Computed values

Crystal	Symmetry	Case	Functional	Remark	Result
missing In atom near the interface of Al₂O₃ on In₀.₅Ga₀.₅As(001) terminated by cations	-	6.4 Å into the In0.5Ga0.5As from interface 2, the lower cation-terminated (001) face of In0.5Ga0.5As against Al2O3, at a site bonded to 4 As	TASK	one site in one model; a metastable level in HSE06; the defect moves or rebonds away from this site; the same calculation in HSE06 missed its lab check	+3/+2 CTL relative to the In₀.₅Ga₀.₅As VBM 0.41 eV; +1/0 CTL relative to the In₀.₅Ga₀.₅As VBM 0.62 eV
amorphous indium gallium zinc oxide with an atomic ratio of In:Ga:Zn = 1:3:6	-	O atom (bonded to 1 Ga and 2 Zn at 1.80 to 1.92 Å), pristine, quenched model 6	r²SCAN with semicore states	such values missed their lab check; a learned potential made the glass	¹⁷O quadrupole coupling constant (C_Q) 5.16 MHz
non-crystalline In-Zn oxide of metal composition In:Zn = 2:1	-	In atom (neighbours O at 2.11, 2.13, 2.21, 2.25, 2.28 and 2.28 Å; nearest metal In at 3.26 Å; 2.57 Å from the defect) at interstitial H (charge +1; as a hydroxyl; nearest metals Zn at 2.5 Å, In at 2.6 Å, In at 2.6 Å, Zn at 2.7 Å and In at 2.8 Å)	HSE06 on r²SCAN geometries	such values missed their lab check, which had only other elements; a learned potential made the glass	quadrupole coupling constant C_Q of ¹¹⁵In 130 MHz; EFG tensor asymmetry 0.34
H interstitial in amorphous In-Si-O (In:Si = 5:1)	-	independent structural model 1 with 155 atoms	DD-PBE0	a learned potential made the glass; not checked against measurements	energy below the CB edge at which the formation energies of the most stable +1 site and the most stable -1 site cross (hydride only for charge -1) -0.49 eV; CTL (+1/-1) depth from the CBM, most stable site at each charge -0.30 eV
CH₃CH₂C adsorbed on Al/Cu-terminated η2-CuAl (001) (b < c < a axis convention)	-	-	rev-vdW-DF2	-	shortest adsorbate-to-substrate C–Al bond distance 1.96 Å; shortest adsorbate-to-substrate C–Cu bond distance 2.19 Å; intra-adsorbate C–C bond length 1.53 Å; longest carbon-hydrogen bond length in the adsorbate 1.11 Å
interstitial H₂ molecule in amorphous In-Ga-Zn oxide (In:Ga:Zn = 2:2:1)	-	averaged over sites neighbouring voids	HISS	a learned potential made the glass; not checked against measurements	smallest site-to-site hopping barrier of H₂ (one hop, charge 0) 0.63 eV
bare Au(111)	-	ordered monolayer of the alcohol C4H10O (R-OH → RO* + ½ H2, R = butyl), 3.92 molecules per nm², 2 per cell	BEEF-vdW on rev-vdW-DF2 geometries	this kind of calculation missed its lab check; such changes were mostly too negative; without the herringbone reconstruction	work function shift relative to the uncoated surface -0.81 eV
Hf₀.₅Zr₀.₅O₂:Lu (Pca2₁, 6.25% cation-site substitution, 1.56% of O sites vacant for charge balance)	-	(111)-oriented film at +2% epitaxial strain, biaxial, one Hf₁₅Zr₁₅Lu₂O₆₃ special quasirandom structure, uniform switching through the Pbcm phase, oxygen ions passing through the cation planes	LDA	the same calculation in r2SCAN+rVV10 missed its lab check; real films switch at far lower fields	intrinsic coercive field for forward switching, from the steepest slope of the energy path 20.2 MV/cm; theoretical intrinsic coercivity from the steepest slope of the polarization-reversal path, backward 19.1 MV/cm
the reaction SiIN(CH3)2* → SiN(CH3)2* + I* on Si/Ti-terminated C54-TiSi2(131) (axes a < b < c)	-	-	r²SCAN+rVV10//rev-vdW-DF2	the same calculation in rev-vdW-DF2 missed its lab check; a bond is so stretched that an adsorbate may be little more than its pieces	activation energy from the adsorbed reactant 0.47 eV
HfO₂:Eu (Pca2₁, 6.25% cation-site substitution, 1.56% of O sites vacant for charge balance)	-	fully relaxed, one Hf₃₀Eu₂O₆₃ SQS, uniform shift-across (SA) switching path through Pbcm, O passing through the cation planes	r²SCAN+rVV10	this method missed its lab check; real films switch at far lower fields	intrinsic coercive field for forward switching, from the steepest slope of the energy path 18.0 MV/cm; theoretical intrinsic coercivity from the steepest slope of the polarization-reversal path, backward 17.9 MV/cm
H transfer from adsorbed H₂O to the surface, leaving adsorbed OH, on Ir(111) already bearing 1.9 MeCp ligands per square nanometer	-	cell cross-section 1.61 nm^2	r²SCAN+rVV10//rev-vdW-DF2	the same calculation in rev-vdW-DF2 missed its lab check on clean surfaces' barriers; it binds differently on the clean surface; the clean surface's cell may differ in width	transition-state energy relative to that on the clean surface, both referenced to the gas phase 0.01 eV
CF₄ adsorbed on GaN(0001) with NH₂ on 3/4 of the top Ga atoms and NH₃ on the remaining 1/4	-	intact molecule, surface coverage 0.95 nm^-2	ωB97M-V//r²SCAN+rVV10	not checked against measurements; the slab has an unscreened polarization field	adsorption energy, negative when adsorption is favourable -0.21 eV
α-cristobalite SiO₂(101) slab with 4.9 single Si–OH groups per square nanometer of surface	-	reaction O-H* + SiMe3(NHSiMe3) + MeNH2 → O-SiMe3* + SiMe3(NH2) + MeNH2 (first ligand exchange), slab area 1.63 nm² per cell	r²SCAN+rVV10	not checked against measurements	E_coads of both molecules prior to reaction, negative for binding -1.77 eV; ΔE_rxn (separated reactants → separated products) -0.73 eV; reaction energy from separated reactants to separated products at the most favorable site found -0.83 eV
F-modified m-ZrO₂(001) with 7.5 nm⁻² bridge-bonded F, after 2:1 F-for-O substitution of 5.6 O nm⁻²	-	1.07 nm^2 surface supercell	r²SCAN+rVV10	-	mean Bader charge before modification of surface Zr bonded to 2 F of the added atoms 2.71 e; mean net atomic charge (Bader) after modification, surface Zr with 2 added F neighbours 2.78 e; mean back-bond length before the modification step for surface zirconium that takes up 2 added F (only bonds to fluorine and oxygen that remain intact) 2.171 Å; ⟨d⟩ after modification (intact back bonds to F and O, surface Zr with 2 added F) 2.151 Å
dinickel silicide	Pnma	interstitial P atom, host Si forced off its site and replaced there by P, exposed to 1 bar P2 gas, compound formation suppressed	r²SCAN	not checked against measurements; the lowest interstitial has a host atom off its site, which may take a high barrier to reach; in the undisturbed crystal it would dissolve less, bind to vacancies more strongly and perhaps move faster	log10 of the equilibrium concentration of dissolved P in atoms per host atom at 100 °C -37.4; log10 of the equilibrium concentration of dissolved P in atoms per host atom at 400 °C -23.1; log10 of the equilibrium concentration of dissolved P in atoms per host atom at 800 °C -16.4
gaseous Zr(NMe2)2	-	name: bis(dimethylamido)zirconium	G0W0@ωB97X-D3(BJ)//ωB97X-D3(BJ)	not checked against measurements; a ground state's spin is unsure; spin-contaminated	negative of the energy of occupied level 13 relative to vacuum, counted from the highest, degenerate levels grouped 27.0 eV; negative of the energy of occupied level 14 relative to vacuum, counted from the highest, degenerate levels grouped 35.7 eV